Simulation summary

crystal & symmetry & case & method & remark & result \\
\hline
Al & No. 225 & P randomly substituted for Al, concentration of 2.9 per 100 host sites & PBEsol & - & atomic RMSD from ideal lattice sites 0.06 Å; largest principal strain against the perfect crystal at equal volume (in any cell, uncertain by up to 2 points) 1.5 % \\
bare Ru(0001) & - & reaction MoO2Cl2 → MoO2Cl* + Cl* at a full inhibitor layer of (dimethylamino)trimethylsilane (bound by SiMe3(NMe2) → SiC5H14N* + ½ H2; 1.9 per nm²), less one molecule per cell,, 1.57 nm² cell, gas at 10 Pa & transition-state theory on r2SCAN+rVV10 & not checked against measurements; an upper limit; with estimated vibrations & log₁₀ of the net reaction rate per surface site (s⁻¹) at 250 °C, side reactions ignored 4.2; log₁₀ of the net reaction rate per surface site (s⁻¹) at 400 °C, side reactions ignored 4.2; log₁₀ of the net reaction rate per surface site (s⁻¹) at 550 °C, side reactions ignored 4.1 \\
exchange reaction GaF$_{3}$(g) + AlI$_{3}$(g) → GaF$_{2}$I(g) + AlFI$_{2}$(g) & - & - & ωB97X-D3(BJ) & - & Ga-I distance (new bond, first product) 2.41 Å; Mayer bond order of the new Ga-I bond in the first product 1.22; q$_{Hirshfeld}$(Ga) in product 1 0.63 e; r_Al–F (new bond in product 2) 1.64 Å; Mayer bond order of the new Al-F bond in the second product 1.14; Hirshfeld charge at the Al center of the second product 0.50 e \\
beta-ZrF$_{4}$ (100) & - & reaction Zr* + 4 F* + 4 SiI4(g) → Zr vacancy + ZrI4(g) + 4 SiFI3(g) at a top Zr atom (originally bonded to 6 F), cell area 1.54 nm² & r2SCAN+rVV10 & this method missed its lab check on which materials etch & overall reaction energy per atom removed 2.30 eV \\
GaPd$_{2}$La & No. 62 & r2SCAN-relaxed structure, c < b < a & HSE06 & - & average carrier speed at the Fermi level 4.44 ×10⁵ m/s \\
amorphous SiO$_{2}$ with 1.4 × 10¹⁴ free OH groups/cm² & - & etch step (*O)3Si(OH) + HF(g) + H2O(g) → (*O)2SiF(OH) + *OH + H2O(g) (HF breaking the Si-O back bond, with H2O as the proton's relay), Si site, reactant r(Si-O) = 1.62, 1.63, 1.65, 1.66 Å, rupture of the 1.66 Å bond, A$_{cell}$ = 1.45 nm² & r2SCAN+rVV10 & one patch of a glass that a learned potential made; one site of one small amorphous model; the surface is metastable, as it has a lower form; charges from the smooth valence density & Bader charge on the reacting Si in the TS 3.23 e; Bader charge on the reacting F in the TS -0.81 e \\
rutile-phase TiO$_{2}$ & - & (110) film strained 50% of the way to the lattice of RhO2, space group Cmm2, the ideal rutile cell's axes a ≤ b & LDA & not checked against measurements; functionals disagree on how polar it is; its symmetry isn't settled; undoped rutile TiO2 comes out much too soft & avg. Ti polar shift ∥ a 0.000 Å; average Ti polar off-centering along b 0.000 Å; mean Ti polar displacement along the c axis 0.007 Å \\
hexagonal La$_{2}$O$_{3}$ & No. 164 & H–H defect pair (H$_\text{i}$–H$_\text{i}$), charge -1, spin 1/2, about C2 symmetry, nucleus: O with 4 La at 2.35 to 2.47 Å and 1 H at 2.46 Å, 2.46 Å from the atom with the most spin, mean of 2 alike & HSE06 & this charge is never the stable one & ¹⁷O principal hyperfine coupling constant (smallest in magnitude) -2.62 MHz; oxygen-17 hyperfine interaction tensor eigenvalue with the middle absolute value -2.73 MHz; principal component of A(¹⁷O) with the largest absolute value -32.2 MHz; core-polarization contribution to the ¹⁷O isotropic hyperfine coupling constant 8.43 MHz \\
hydrogen-covered silicon (001)-2×1 surface with a single antimony atom in the nearest like top-layer site without a bond to the reaction site & - & reaction H* + H* → H2(g) (recombinative desorption) at neighbouring atoms of two dimers in one row (Si-H and Si-H), Sb site unoccupied by H, 2.36 nm² periodic cell & transition-state theory on rev-vdW-DF2//r2SCAN+rVV10 & r2SCAN+rVV10 missed its lab check on barriers & log10 of the rate constant in s⁻¹ at 400 °C -1.3; log10 of the rate constant in s⁻¹ at 600 °C 2.3; log10 of the rate constant in s⁻¹ at 800 °C 4.5; log10 of the rate constant in s⁻¹ at 1000 °C 6.1 \\
HfO$_{2}$:Ca (Pca2₁, 6.25% cation-site substitution, 3.12% of O sites vacant for charge balance) & - & (111) thin film under 0% biaxial strain, one quasirandom Hf$_{30}$Ca$_{2}$O$_{62}$ supercell & r2SCAN & not checked against measurements & tr(ε^S)/3 (static, relative) 21.3; ε$_{⊥}$ (static, normal to the film plane, fixed strain) 21.8; direction-averaged optical permittivity 4.58; long-axis (a) static dielectric constant, strain-clamped 19.2; ε$_{22}$^S (static) 22.2; ε$_{c}$ at fixed strain (static, polar axis) 22.6 \\
the gas-phase ion-pair formation e⁻ + CHF2I → CF2I⁺ + H⁻ + e⁻ & - & - & ωB97M-V//ωB97X-D3(BJ) & not checked against measurements & 0 K thermochemical threshold energy 11.43 eV \\
amorphous In-Zn oxide (In:Zn = 1:3) & - & O atom (bonded to 4 Zn; 2.13 Å from the defect) at an O vacancy (charge 0; the missing O was bonded to 1 In and 3 Zn; nearest metals Zn at 1.7 Å, In at 1.9 Å, Zn at 1.9 Å, Zn at 2.2 Å and Zn at 3.0 Å) & r2SCAN & not checked against measurements; a learned potential made the glass; it may ionize in a larger cell; with the core hole its sign may differ & initial-state O 1s core-level shift (CLS) from the mean O binding energy in the defect-free film -0.04 eV; initial-state O 1s core-level binding energy shift relative to the same atom in the defect-free structure 0.23 eV \\
Al$_{2}$O$_{3}$ on (0001)-oriented Al$_{0.25}$Ga$_{0.75}$N & - & N atom (bonded to 3 Ga at 1.87 to 1.98 Å and 1 Al at 1.94 Å; 3.2 Å from the defect's centre; 6.1 Å into the Al0.25Ga0.75N from the interface at the N face (000-1) of Al0.25Ga0.75N) at an N vacancy (charge +3; 6.1 Å into the Al0.25Ga0.75N from the interface at the N face (000-1) of Al0.25Ga0.75N) in a stack & PBEsol ΔSCF on HSE06 geometries & atoms' shifts narrowly missed their lab check; one small model of the interface; the glass has partly ordered & N 1s core-level shift relative to the same atom in the defect-free structure 1.24 eV; N 1s binding-energy shift excluding final-state screening, vs. the same atom with no defect 1.37 eV; screening part of the defect-induced N 1s core-level shift (same atom, with vs. without the defect) -0.13 eV \\
NH$_{2}$NH(ads) on PhEt/Mo(110) (PhEt coverage 1.7 nm⁻²) & - & 1.75 nm² cell, PhEt: ethylbenzene & rev-vdW-DF2 & the search may have missed a lower arrangement of the layer & Bader net charge Q$_{ads}$ -0.54 e; work function shift upon adsorption -0.22 eV; ω$_{max}$ of the adsorbate (harmonic) 3325 1/cm \\
amorphous InGaZnO4 & - & O atom (bonded to 1 In, 1 Ga and 2 Zn; to 1 In and 2 Zn without the defect; 3.66 Å from the defect) at interstitial H (charge -1; as a hydroxyl; nearest metals Zn at 2.6 Å, Zn at 2.7 Å, In at 2.7 Å, Ga at 3.1 Å and Ga at 3.3 Å) & r2SCAN & such values missed their lab check; a learned potential made the glass; metals trap two of the electrons, and in HSE06 such forms are almost never as stable as charge +1; includes a lasting rearrangement of the glass & NQCC C_Q for ¹⁷O -2.23 MHz; asymmetry parameter of the nuclear quadrupole interaction 0.53 \\
amorphous In-Ga-Zn oxide (In:Ga:Zn = 5:1:6) & - & O atom (of a hydroxyl; neighbours In at 2.14 Å (which has 5 O), In at 2.20 Å (6 O), Zn at 2.47 Å (5 O); H at 0.994 Å; 0.99 Å from the defect) at interstitial H (charge +1; as a hydroxyl; nearest metals In at 2.5 Å, In at 2.7 Å, In at 2.7 Å, Zn at 2.8 Å and Zn at 3.0 Å), 1 eV broadening, energy scale calibrated to ZnO's measured peak & LAK with a full core hole on r2SCAN geometries & not checked against measurements; a learned potential made the glass & O K-edge absorption intensity at the top of peak 1 of 4 (as a cross section) 0.89 Mb; O K-edge XAS intensity at the top of peak 2 of 4 (as a cross section) 0.60 Mb; σ$_{abs}$ at the 3rd of 4 O K-edge peaks 1.07 Mb; cross section at the 4th of 4 maxima in the O K-edge XANES 1.20 Mb \\
Al–ligand bond cleavage in adsorbed Al(CH$_{3}$CH(CH$_{2}$)CH$_{3}$)3Br yielding surface-bound Al(CH$_{3}$CH(CH$_{2}$)CH$_{3}$)2Br and CH$_{3}$CH(CH$_{2}$)CH$_{3}$ fragments on Al-terminated Al$_{3}$Ta(110) & - & - & harmonic transition-state theory on r2SCAN+rVV10//rev-vdW-DF2 & the same calculation in rev-vdW-DF2 missed its lab check on barriers; only an estimate, as no saddle converged & decadic logarithm of the forward rate coefficient in s⁻¹ at 200 °C 6.7; decadic logarithm of the forward rate coefficient in s⁻¹ at 300 °C 7.7; decadic logarithm of the forward rate coefficient in s⁻¹ at 400 °C 8.4; common logarithm of the rate constant of the back reaction in s⁻¹ per site, at 300 °C and unit coverages 2.7 \\
AlI* + H* → Al* + HI* on the Al-terminated Al$_{3}$Ti(110) surface & - & - & r2SCAN+rVV10//rev-vdW-DF2 & this method puts whole depositions too far uphill & reaction energy with each species adsorbed separately 1.75 eV \\
gas-phase dissociation IrMeF3⁻ → IrMeF2⁻ + F & - & - & ωB97M-V//ωB97X-D3(BJ) & not checked against measurements & D(0 K) 4.31 eV \\
rutile-phase TiO$_{2}$ & - & (110) film clamped to the lattice of WO2, space group Imma & r2SCAN+rVV10 & not checked against measurements & average bond length at the Ti sites 1.914 Å; minimum first-shell bond length R$_{min}$ of Ti 1.807 Å; effective coordination number (ECN) of titanium 5.4; maximum Ti displacement from the ideal position 0.28 Å; maximum O displacement from the ideal position 0.04 Å \\
amorphous In-Ga-Zn oxide (In:Ga:Zn = 3:1:1) & - & O atom (bonded to 3 In at 2.06 to 2.17 Å), defect-free, quenched sample 1 & LAK on r2SCAN geometries & such values missed their lab check; a learned potential made the glass & NQCC C_Q for ¹⁷O 5.81 MHz \\
4H-SiC & - & missing C atom, C_k site, net magnetic moment 0 μB when the charge is +2 and 1 μB when it is +1 & r2SCAN & such values missed their lab check & reorganisation energy λ for q = +2, starting at the q = +1 equilibrium geometry 0.57 eV; mean number of phonons emitted (Huang–Rhys factor) on relaxing in charge state +2 from the charge +1 geometry 12; effective phonon energy ħΩ in charge state +2, along the +2/+1 configuration coordinate 42 meV; reorganisation energy λ for q = +1, starting at the q = +2 equilibrium geometry 0.51 eV; mean number of phonons emitted (Huang–Rhys factor) on relaxing in charge state +1 from the charge +2 geometry 11; effective phonon energy ħΩ in charge state +1, along the +2/+1 configuration coordinate 40 meV \\
Cu$_{2}$O(100) with 5.6 bridging OH per 100 Å² (model for the native oxide on copper) & - & reaction O-H* + WF6 → O-WF5* + HF, supercell area of 1.43 nm² & r2SCAN+rVV10 & - & d$_{TS}$(H–F) of the bond formed in the reaction 1.13 Å; d$_{TS}$(W–O) of the bond formed in the reaction 1.99 Å; O–H separation at the saddle point for the bond that breaks 1.23 Å; W–F separation at the saddle point for the bond that breaks 2.17 Å; TS imaginary frequency (lower bound) 662 1/cm; zero-point vibrational energy (ZPVE) correction to the transition-state energy vs separated reactants -0.08 eV \\
intact Ga–O bond near the amorphous HfO$_{2}$/amorphous InGaZnO$_{4}$ interface & - & 1.4 Å into the amorphous InGaZnO4 from interface 1, total charge 0, reaction: among the atoms of Ga-O + H2, a step that breaks Ga-H, Ga-H and O-H and forms Ga-H, Ga-H and O-H & r2SCAN+rVV10 & one path at one site in one model; not checked against measurements & ΔE$_{IS}$ vs. neutral site + H$_{2}$(g) 0.92 eV; relative energy of the final state (zero: separated neutral site and H$_{2}$ gas molecule) 0.51 eV \\